DFT results

Crystal  Space group  System  Functional  Remark  Mean F–Si distance (defect F to 3 Si neighbours) [Å]
4H-SiC  P6₃mc, #186  fluorine in an interstitial position (Fᵢ), 4H, q = -1, point group C3v  HSE06 at r²SCAN's lattice  further local modes may be missing  1.867